Simulation summary

| Crystal | Space group | Theory | Remark | Highest-frequency Γ mode without LO–TO splitting [cm^-1] |
|---|---|---|---|---|
| tetragonal MgPt₂Si | I4/mmm, #139 | PET-OMat-S (machine-learned potential) | without LO-TO splitting | 319 |